Simulation summary

β-ZrF$_{4}$(100) plus one ZrF$_{4}$ formula unit, ligand transfer F* + TiCl4 → Cl* + TiFCl3, which hands Cl to the added Zr atom (originally bonded to 6 F; already with 1 Cl in place of as many F), surface unit cell of 1.54 nm² | r²SCAN+rVV10 (remark: the saddle may be that of another motion) | zero-point correction to the activation barrier from the adsorbed state: -0.01 eV | ZPE correction to the transition-state energy (vs. separated reactants): 0.03 eV
amorphous In-Zn mixed oxide with a molar In-to-Zn ratio of 1:1, O atom (bonded to 4 In; 3.09 Å from the defect) at interstitial H (charge -1; as a hydroxyl; nearest metals In at 2.6 Å, In at 2.7 Å, In at 3.2 Å, In at 3.2 Å and In at 3.4 Å) | LAK on r²SCAN geometries (remark: such values missed their lab check; a learned potential made the glass; it may ionize in a larger cell; metals trap two of the electrons, and in HSE06 such forms are almost never as stable as charge +1) | ¹⁷O NMR quadrupolar coupling parameter C_Q: 2.31 MHz